clean (110) surface of AlAs, reaction NH3(g) → NH2* + H* (dissociative adsorption; NH2 goes to the Al atom and H to the As atom) at two bonded surface atoms (bare Al and bare As), 1.36 nm² cell by r2SCAN+rVV10 => length of the new N-Al bond in the product 1.77 Å, length of the new H-As bond in the product 1.56 Å